Simulation summary

formula	symmetry	system	theory	remark	result
C	Fd-3m	Si on C's site next to interstitial H, net spin 1 μB at charge 0 and 0 μB at charge -1, in a metastable form at charge 0	DD-r2SCAN	the pair isn't bound at some charges; such values missed their lab check	vertical emission energy if radiative (electron capture at charge 0) 1.74 eV; vertical photoionization energy (electron release from charge -1) 2.55 eV; vertical emission energy if radiative (hole capture at charge -1) 3.04 eV; vertical photoionization energy (hole release from charge 0) 3.85 eV
gallium phosphide (GaP)	-	Nb incorporated on the Ga sublattice (NbGa), spin magnetic moments of 1 and 2 μB in charge states +1 and 0, respectively	DD-r2SCAN	such values missed their lab check	vertical emission energy if radiative (electron capture at charge +1) 1.73 eV; vertical photoionization energy (electron release from charge 0) 1.97 eV; vertical emission energy if radiative (hole capture at charge 0) 0.38 eV; vertical photoionization energy (hole release from charge +1) 0.62 eV